Calculated properties

crystal & space group & functional & remark & result \\
\hline
C$_{13}$H$_{18}$O$_{2}$S$_{5}$ & C2/c, no. 15 & r²SCAN+rVV10 & - & field gradient Vzz (O) -14.2 ×10²¹ V/m²; field gradient's asymmetry (O) 0.14; quadrupole coupling size (O) 8.82 MHz; highest NQR line (O) 2.64 MHz \\
Ir1 Mn1 Ti2 & P4/mmm, no. 123 & r²SCAN & - & absorption of a small sphere in water (400 to 700 nm) 7.7 μm²/μm³; absorption of a small sphere in water (700 to 1350 nm) 2.5 μm²/μm³ \\
As2 Sr1 Zr1 & R$\bar{3}$m, no. 166 & r²SCAN+rVV10 & - & shear modulus 49.3 GPa; Young's modulus 121 GPa; Poisson ratio 0.23; density 5.52 g/cm³; hydrostatic bulk modulus 74.8 GPa; universal anisotropy index 0.92 \\
AgPtTe4 & P2/m & r²SCAN+rVV10 & - & elastic constant (C44) 28.5 GPa; elastic constant (C55) 26.7 GPa; elastic constant (C66) 40.0 GPa; elastic constant (C15) -1.2 GPa; elastic constant (C25) 16.7 GPa; elastic constant (C35) -12.1 GPa \\
ZnC2O4N4H6 & Pc & r²SCAN+rVV10 & - & distance to the next valence band 0.00 eV \\
AgS2 & P2/c & r²SCAN & - & electrons per atom (filled shells, Ag 4d) 9.7; band centre from the Fermi level (filled shells, Ag 4d) -4.37 eV; electrons per atom (filled shells, S 3p) 4.4; band centre from the Fermi level (filled shells, S 3p) -3.89 eV \\
Ba7Sb4O & C2/m & r²SCAN+rVV10 & - & gap slope with pressure -51.5 meV/GPa; calculated gap slope with log volume 1.27 eV; calculated least direct gap slope with log volume 1.31 eV; hydrostatic bulk modulus 24.6 GPa \\
Al1 Ge3 Y4 & Pmm2, no. 25 & r²SCAN & metallic, and in good metals electrons carry most of the heat & bulk over shear modulus 1.40; longitudinal sound speed 5.44 km/s; transverse sound speed 3.29 km/s; mean sound speed 3.63 km/s; Debye temperature 379 K; minimum lattice thermal conductivity 0.82 W/(m K) \\
O7 Sb2 Te2 & C2/m, no. 12 & r²SCAN+rVV10 & - & gap slope with pressure -20.7 meV/GPa; calculated gap slope with log volume 0.67 eV; calculated least direct gap slope with log volume 0.82 eV; hydrostatic bulk modulus 32.5 GPa \\
Ca1 Ga2 Ir1 Ni1 & I$\bar{4}$m2, no. 119 & r²SCAN & - & interband ε2 (3 eV) 9.8; interband ε2 (5 eV) 4.8 \\
Ba1 K2 Np1 S4 & P2/m, no. 10 & r²SCAN+rVV10 & - & hole mass (along a) 1.2 m_e; hole mass (along b) 2.3 m_e; hole mass (normal to the ab plane) 42 m_e \\
Li7 Mn1 N4 & P4$_{2}$/nmc, no. 137 & r²SCAN & - & net magnetic moment 0.00 μB per atom \\
Mg1 Rh8 & I4/mmm, no. 139 & r²SCAN & - & mean Bader charge (Mg) 1.61 e; mean Bader charge (Rh) -0.20 e \\
Ac1 O6 Rh1 Sb1 & P$\bar{3}$1c, no. 163 & HSE & - & sizes of the largest moments within atomic spheres (Rh) 0.60 μB \\
PaHCl & R-3m & r²SCAN+rVV10 & - & formation energy -1.09 eV per atom \\
Cr1 P2 S6 & R3, no. 146 & r²SCAN+rVV10 & - & plasma frequency 1.14 eV; rms Fermi velocity 1.21 ×10⁵ m/s; resistivity times mean free path 49.1 ×10⁻¹⁶ Ω m²; spin polarisation of current 100 % \\
Ca2 Ir1 & C2/m, no. 12 & r²SCAN & - & interband ε2 (3 eV) 10; interband ε2 (5 eV) 5.5 \\
RbLa2CuSe3S & Cmcm & r²SCAN+rVV10 & - & volume 28.3 Å³ per atom \\
Ag3 In2 Mg4 & C2/m, no. 12 & r²SCAN & - & unscreened plasma energy of free electrons 6.69 eV; least unscreened plasma energy over polarisations 6.38 eV; lowest plasmon 10.22 eV; plasmonic quality −ε1/ε2 at 633 nm 1.3; sunlight absorbed by an opaque piece 19 %; daylight through a 10 nm film 20 % \\
KCeO2 & R-3m & r²SCAN+U & - & electron density of states mass 1.8 m_e; effective density of conduction states at 300 K 6.1e+19 per cm³; distance to the next conduction band of its spin 0.00 eV; hole mass 30 m_e; hole density of states mass 23 m_e; effective density of valence states at 300 K 2.8e+21 per cm³ \\
F6 Ga1 V1 & R$\bar{3}$, no. 148 & r²SCAN+U & - & electrons per atom (filled shells, Ga 4s) 0.4; band centre from the valence band top (filled shells, Ga 4s) -8.29 eV; electrons per atom (filled shells, Ga 4p) 0.5; band centre from the valence band top (filled shells, Ga 4p) -6.25 eV; electrons per atom (filled shells, V 3d) 2.9; band centre from the valence band top (filled shells, V 3d) -2.21 eV \\
Ga2 Ir1 Y1 & Cmcm, no. 63 & r²SCAN & - & states at the Fermi level per eV per atom of its element (Y 4d) 0.77; states at the Fermi level per eV per atom of its element (Ir 5d) 0.56; states at the Fermi level per eV per atom of its element (Ga 4s) 0.043; states at the Fermi level per eV per atom of its element (Ga 4p) 0.42 \\
Ag3 K1 O2 & Ibam, no. 72 & r²SCAN & - & electron density of states mass 1.3 m_e; effective density of conduction states at 300 K 3.7e+19 per cm³; distance to the next conduction band 1.32 eV; hole mass 0.82 m_e; hole density of states mass 0.89 m_e; effective density of valence states at 300 K 2.1e+19 per cm³ \\
Br6 K2 Mn1 Tl1 & P$\bar{1}$, no. 2 & r²SCAN+U+rVV10 & - & net magnetic moment 0.00 μB per atom \\